Task: estimate the r2SCAN+U, with HSE06's ε∞ result for MnTiGeO5 (space group P-1).
Answer: highest Γ-point phonon frequency including LO–TO splitting 900 1/cm and Δn(0) 9.23

Task: estimate the r2SCAN result for NaAu3Hf2O6 (space group C2/m).
Answer: shear modulus μ 37 GPa and elastic modulus 99 GPa

Q: What does r2SCAN give for Cu4Mg2HfTiO8 (space group C2)?
A: The bulk modulus B_0 is 141 GPa.

Task: estimate the r2SCAN+rVV10 result for BeAlAsPo (space group R3m) (temperature: 300).
Answer: lattice thermal conductivity along the most conductive direction at 300 K (BTE, r2SCAN) 53.51 W/(m K), direction-averaged phonon thermal conductivity of the isotopically pure crystal at 300 K from the Boltzmann transport equation with r2SCAN 47.43 W/(m K), r2SCAN BTE 4ph share of heat-carrying phonon scattering at T = 300 K 12.0 %, r2SCAN BTE mean free path Λ_50 at 50% thermal conductivity accumulation at 300 K 199.4 nm, phononic thermal conductivity κ_ph parallel to the crystallographic a axis at 300 K from the BTE at the r2SCAN level 53.51 W/(m K) and lattice contribution to the thermal conductivity along b at 300 K (Boltzmann transport, r2SCAN meta-GGA) 53.51 W/(m K)

Q: What does r2SCAN give for KLuMg6S8 (space group Fm-3m)?
A: The phononic thermal conductivity κ_ph parallel to the crystallographic a axis at 300 K from the BTE at the r2SCAN level is 2.01 W/(m K), the lattice contribution to the thermal conductivity along b at 300 K (Boltzmann transport, r2SCAN meta-GGA) is 2.01 W/(m K), the c-axis lattice thermal conductivity at 300 K from the Boltzmann transport equation with r2SCAN is 2.01 W/(m K), the r2SCAN BTE mean free path Λ_50 at 50% thermal conductivity accumulation at 300 K is 8.0 nm, the direction-averaged phonon thermal conductivity of the isotopically pure crystal at 300 K from the Boltzmann transport equation with r2SCAN is 2.03 W/(m K) and the r2SCAN BTE 4ph share of heat-carrying phonon scattering at T = 300 K is 15.0 %.

Task: estimate the r2SCAN result for MgV2N3 (space group P63/mcm) (remark: the magnetic order is undecided).
Answer: maximum local magnetic moment 0.39 Bohr magnetons, magnetic polarization J 0.01 T, absolute DOS spin polarization at E_F 58 % and energy of the lowest non-ferromagnetic order relative to the ferromagnetic state 0.0 meV per magnetic atom

Task: estimate the r2SCAN result for the (010) face of TaMoNiB2 (space group Imm2) (nonmagnetic calculation).
Answer: work function 5.18 eV

Task: estimate the HSE06 with spin-orbit coupling result for PbSb4Te7 (space group P-3m1).
Answer: HSE06 band gap including spin–orbit coupling 0.17 eV, E_inv (HSE06, negative for inverted bands) -0.18 eV and HSE06 topologically non-trivial gap 0.17 eV

Q: What does r2SCAN+rVV10 give for LiVO3 (space group R-3)?
A: The bulk modulus B_0 is 106 GPa.

Task: estimate the r2SCAN result for MgS (space group P4_2/mnm).
Answer: formation energy -1.63 eV per atom
In experiments on MgS (Fm-3m), the formation enthalpy is -346 kJ/mol (298.15 K).

Task: estimate the r2SCAN result for Zn2AlPN4 (space group Aem2).
Answer: density 4.89 g cm⁻³ and cohesive energy per atom 4.47 eV per atom

Task: estimate the r2SCAN+rVV10 result for CsRbMgGeTe4 (space group C2).
Answer: shear modulus μ 6 GPa and elastic modulus 17 GPa

Task: estimate the r2SCAN+rVV10 result for Ga2SbTe (space group P-3m1).
Answer: volume per atom 29.6 Å3/atom

Task: estimate the r2SCAN, with independent particles result for MnCoP4 (space group P2_12_12).
Answer: imaginary part of the film's refractive index at 365 nm 2.59 and index of refraction of the film at 365 nm 4.47

Task: estimate the r2SCAN result for Zr2CN (space group R-3m).
Answer: formation energy -1.52 eV per atom

Q: What does DD-RSH-CAM give for Al2Ti3Si2O13 (space group P31m)?
A: The calculated bandgap energy is 5.48 eV.

Task: estimate the r2SCAN with the gap of HSE06, with independent particles result for Ca2PdO4 (space group Pbam).
Answer: imaginary part of the film's refractive index at 193 nm 1.98 and index of refraction of the film at 193 nm 1.53

Task: estimate the r2SCAN for the defects, against the other code's G0W0 band edges result for Rb2GaAlSn4 (space group Cc).
Answer: p-type pinning energy E_pin(p) − E_VBM(G₀W₀) 0.64 eV

Task: estimate the r2SCAN's bands fitted to HSE06's (with spin-orbit coupling) result for AgTe (space group Pbca) (temperature: 600, bands: hse06, carriers: electrons, doping: 19).
Answer: bandgap of the input band structure (HSE06 with SOC) 0.95 eV

Q: What does r2SCAN+rVV10 give for Ca2Sn3Si3O11 (space group P-6)?
A: The density is 4.14 g cm⁻³ and the cohesive energy per atom is 5.86 eV per atom.

Q: What does HSE06 give for Li2TiO3 (space group C2/c)?
A: The calculated minimum direct band gap is 4.18 eV, the density is 3.55 g cm⁻³ and the decomposition energy (negative if stable) is 9 meV per atom.
In the lab, Li2TiO3 (β, C2/c) shows a density of 3.412 g/cm³ (ceramic, biphasic sample, nominal 50 mol% Li2TiO3 in Li4SiO4, XRD Rietveld refinement).

Q: What does r2SCAN give for the (11-21) face of PtGa (space group P6/mmm)?
A: The E_surf is 1.28 J m⁻².

Task: estimate the r2SCAN+rVV10 result for Ge2SbAs3 (space group P3m1).
Answer: bulk modulus B_0 29 GPa

Q: What does r2SCAN+rVV10 give for Y6Bi5Te7 (space group Pccm)?
A: The calculated bandgap energy is 0.00 eV.

Task: estimate the r2SCAN result for the (21-31) face of Fe3Co2Ir3 (space group R-3m).
Answer: E_surf 2.60 J m⁻²

Task: estimate the strained cells' levels (r2SCAN, without spin-orbit coupling) result for RhIrS3 (space group Pca2_1) (temperature: 600, bands: hse06, carriers: electrons, doping: 19).
Answer: CBM deformation potential E_def 3.5 eV

Task: estimate the r2SCAN result for Mo2Re (space group P-3m1).
Answer: density 13.65 g cm⁻³, decomposition energy (negative if stable) 42 meV per atom, cohesive energy per atom 6.18 eV per atom and total DOS at the Fermi energy 0.83 per eV per atom

Q: What does r2SCAN give for the (010) face of Pd4Ag3Hg (space group Pmmm)?
A: The E_surf is 1.25 J m⁻².

Q: What does r2SCAN+U give for NaNi2O4 (space group P2_1/m) (temperature: 300)?
A: The four-phonon contribution to the total scattering rate of heat-carrying phonons at 300 K (BTE, r2SCAN+U) is 9.7 % and the r2SCAN+U BTE phonon MFP at 50% thermal conductivity accumulation at 300 K is 16.4 nm.

Q: What does r2SCAN give for TbFe6Ge4 (space group R-3m)?
A: The density is 8.35 g cm⁻³, the decomposition energy (negative if stable) is 33 meV per atom and the total DOS at the Fermi energy is 0.28 per eV per atom.

Q: What does r2SCAN give for Ba3AlO4F (space group I4/mcm)?
A: The formation energy is -3.28 eV per atom.

Task: estimate the r2SCAN result for BeB2S4 (space group Pc).
Answer: net spin moment 0.00 μB per atom